{"compound": "As2SeSBr2", "space_group": "Pm", "method": "r²SCAN+D3(BJ)", "calculated bandgap [eV]": 1.29}